Simulation summary

Task: estimate the PBEsol on r2SCAN+rVV10 geometries result for a free-standing Hf0.5Zr0.5O2 slab (parent phase: monoclinic P21/c, orientation: (-111), cation layers: 6) (Hf and Zr in alternate planes, with 2 H2O taken up on each face, doped with 2 Y for Hf and 1 O vacancy per 44 Å² cell, dopants in the middle layers) (remark: not checked against measurements).
Answer: solution energy E_sol with respect to C-type Y2O3 and monoclinic HfO2 0.659 eV per Y